Calculated properties

* W5Ti7 (Cmmm): PET-OMat-S (machine-learned potential) lowest zone-center optical phonon frequency (negative if imaginary) 63.04 cm^-1
* C2H6Cl2SO (P21): PET-MAD-S 1.6+D3(BJ) (machine-learned potential) lowest zone-center optical phonon frequency (negative if imaginary) 21.69 cm^-1
* V2CrMo (P4/mmm): HSE06 lowest zone-center optical phonon frequency (negative if imaginary) 231.3 cm^-1
* IrFe5Si2 (P-4m2): SevenNet-l3i5 (machine-learned potential) lowest zone-center optical phonon frequency (negative if imaginary) 79.38 cm^-1
* Zn3BeMgSe5 (Imm2): PET-MAD-S 1.6 (machine-learned potential) lowest zone-center optical phonon frequency (negative if imaginary) 51.02 cm^-1
* MgCoRuZr (F-43m): HSE06 (remark: doubtful: a missing or small moment may come from starting with too little spin, or none) lowest zone-center optical phonon frequency (negative if imaginary) 194.3 cm^-1
* InPt6Mn (P4/mmm): PET-OMat-S (machine-learned potential) lowest zone-center optical phonon frequency (negative if imaginary) 71.20 cm^-1
* AlRuHf4C2 (P-6m2): PET-OMat-S (machine-learned potential) lowest zone-center optical phonon frequency (negative if imaginary) 43.68 cm^-1
* Fe2Co3Pt2Ni (I-4m2): PET-OMat-S (machine-learned potential) lowest zone-center optical phonon frequency (negative if imaginary) 99.75 cm^-1
* Mg4Zn3O7 (R-3m): rigid-ion Morse (force field) lowest zone-center optical phonon frequency (negative if imaginary) 74.54 cm^-1
* Bi5SnBa2 (I4mm): PET-OMat-S (machine-learned potential) lowest zone-center optical phonon frequency (negative if imaginary) 17.98 cm^-1
* CuLaGe (P-6m2), +0.75% isotropic strain within the (0001) plane: PBEsol lowest zone-center optical phonon frequency (negative if imaginary) 101.6 cm^-1
* FeSc2Mg (P4/mmm): HSE12s lowest zone-center optical phonon frequency (negative if imaginary) 177.1 cm^-1
* InLaSeTe (R3m): BLYP lowest zone-center optical phonon frequency (negative if imaginary) 38.56 cm^-1
* KNbN2 (Fd-3m): PET-MAD-S 1.6+D3(BJ) (machine-learned potential) lowest zone-center optical phonon frequency (negative if imaginary) -182.6 cm^-1
* Sn2Zr2S5Se3 (P3m1): PET-OMat-S+D3(BJ) (machine-learned potential) lowest zone-center optical phonon frequency (negative if imaginary) 15.96 cm^-1